Simulation summary

* Al3Ca2Pt [P6_3/mmc], neutral Al-on-Pt antisite, supercell size: 36 atoms: r²SCAN N(E) within ~0.4 eV of E_F 0.323 states/eV per atom
* Mg2V2O7 [C2/m]: HISS theoretical electronic band gap 4.84 eV